Calculated properties

In3Pt3Sc2Zr (Amm2); PET-OMAD-S (machine-learned potential) (remark: without LO-TO splitting); highest zone-center phonon frequency: 220 cm⁻¹